| Formula | System | Functional | Remark | Minimum formation energy among the sites for charge +1 [eV] | Defect formation energy at the lowest-energy site (q = -1, only the hydride counted for q = -1) [eV] | Formation energy of a hydroxyl with two nearby trapped electrons at the most stable site in charge state -1 [eV] |
|---|---|---|---|---|---|---|
| interstitial H in loosely packed, low-density amorphous InGaZnO4 (5.24 g/cm³) | Δμ = 0 relative to ½H2, E_F = CBM, sample 1 with 168 atoms | HSE06 hybrid DFT | a learned potential made the glass; not checked against measurements | -0.71 | -0.04 | -0.74 |